* triclinic SbClF8 [P-1, #2]: DFT (r2SCAN) r2SCAN band gap without spin-orbit coupling 3.86 eV
* rhombohedral Mg3SeO6 [R-3, #148]: DFT (r2SCAN) r2SCAN band gap without spin-orbit coupling 3.35 eV
* K4PbF6 [R-3c]: DFT (r2SCAN) r2SCAN band gap without spin-orbit coupling 5.30 eV
* SrPbCr2O8 [P-3m1]: DFT (r2SCAN) r2SCAN band gap without spin-orbit coupling 2.55 eV
* Cs3AgCd2Br8 [P-3m1]: DFT (r2SCAN) r2SCAN band gap without spin-orbit coupling 2.57 eV
* rhombohedral Bi2Sn3Te6 [R-3m, #166]: DFT (r2SCAN) r2SCAN band gap without spin-orbit coupling 0.47 eV
* MgHgSe2 [Cm]: DFT (r2SCAN) r2SCAN band gap without spin-orbit coupling 1.07 eV
* trigonal CsSc(SO4)2 [P-3m1, #164]: DFT (r2SCAN) r2SCAN band gap without spin-orbit coupling 4.78 eV
* triclinic C5H5NIBr [P-1, #2]: DFT (r2SCAN) r2SCAN band gap without spin-orbit coupling 2.16 eV
* monoclinic KZnUN3 [P21/m, #11]: DFT (r2SCAN) r2SCAN band gap without spin-orbit coupling 1.17 eV
* orthorhombic CaReO3 [Imm2, #44]: DFT (r2SCAN) r2SCAN band gap without spin-orbit coupling 1.65 eV
* monoclinic Na4MgSi2Te6 [C2, #5]: DFT (r2SCAN) r2SCAN band gap without spin-orbit coupling 2.21 eV
* monoclinic Rb2Ag2ThTe4 [C2/m, #12]: DFT (r2SCAN) r2SCAN band gap without spin-orbit coupling 0.96 eV
* orthorhombic Ba3TeO4Cl2 [Amm2, #38]: DFT (r2SCAN) r2SCAN band gap without spin-orbit coupling 3.93 eV
* ullmannite-type BiIrSe: DFT (r2SCAN) r2SCAN band gap without spin-orbit coupling 0.80 eV
* Cs4PdGe2O7 [P-1]: DFT (r2SCAN) r2SCAN band gap without spin-orbit coupling 2.38 eV
* monoclinic Na3H2F [C2/c, #15]: DFT (r2SCAN) r2SCAN band gap without spin-orbit coupling 4.64 eV
* orthorhombic InNbTeO5(TeO3) [Pca21, #29]: DFT (r2SCAN) r2SCAN band gap without spin-orbit coupling 3.03 eV
* K8H3Br4Cl [R-3m]: DFT (r2SCAN) r2SCAN band gap without spin-orbit coupling 4.33 eV
* trigonal LaPtI [P-3m1, #164]: DFT (r2SCAN) r2SCAN band gap without spin-orbit coupling 1.24 eV
* C10H14Cl3NO5 [P21]: DFT (r2SCAN) r2SCAN band gap without spin-orbit coupling 3.71 eV
* orthorhombic RbKPdSe2 [Imm2, #44]: DFT (r2SCAN) r2SCAN band gap without spin-orbit coupling 1.11 eV
* α-Se2Br2: DFT (r2SCAN) r2SCAN band gap without spin-orbit coupling 1.52 eV
* monoclinic Ag3SiF7 [Cm, #8]: DFT (r2SCAN) r2SCAN band gap without spin-orbit coupling 1.68 eV
* trigonal Rb2Pb2Ti2O7 [P-3m1, #164]: DFT (r2SCAN) r2SCAN band gap without spin-orbit coupling 3.68 eV
* tetragonal ordered Rb0.5Na0.5F [P4/nmm, #129]: DFT (r2SCAN) r2SCAN band gap without spin-orbit coupling 6.46 eV
* triclinic C24H34N4O6 [P-1, #2]: DFT (r2SCAN) r2SCAN band gap without spin-orbit coupling 3.58 eV
* SiO2 [C2/m]: DFT (r2SCAN) r2SCAN band gap without spin-orbit coupling 6.32 eV [experimental value: SiO2 (phase not stated): band gap = 9.0 eV (indirect)]
* monoclinic SbBrO2F6 [P2/c, #13]: DFT (r2SCAN) r2SCAN band gap without spin-orbit coupling 2.51 eV
* trigonal AgTaMoO6 [P-31c, #163]: DFT (r2SCAN) r2SCAN band gap without spin-orbit coupling 1.17 eV
* trigonal RbPtIrO6 [P312, #149]: DFT (r2SCAN) r2SCAN band gap without spin-orbit coupling 0.19 eV
* triclinic C14H14O2Se2 [P-1, #2]: DFT (r2SCAN) r2SCAN band gap without spin-orbit coupling 2.56 eV